Task: estimate the G0W0 with spin-orbit coupling result for BeZn2Se2Br2 (P-4m2).
Answer: calculated band gap 4.72 eV